According to RPBE, a regular Si-N bond near the Si3N4/Si(001) interface (0.5 Å into the Si from interface 1, total charge 0, reaction: among the atoms of Si-N + HF, a step that breaks F-H and forms Si-F and N-H) (remark: one path at one site in one model; a more direct path may be much lower; not checked against measurements) has an ETS relative to neutral site + HF(g) of 1.12 eV.

According to HISS, V_O near the Si4O5N2/Si(001) interface (0.8 Å into the amorphous Si4O5N2 from interface 1, total charge 0, reaction: among the atoms of Si-Si + HF, a step that breaks F-H and forms Si-F and Si-H) (remark: one path at one site in one model; a more direct path may be much lower; an end point may not be fully relaxed; may include a change elsewhere in the stack; more than one step, with one saddle converged; not checked against measurements) has an ETS relative to neutral site + HF(g) of 0.52 eV.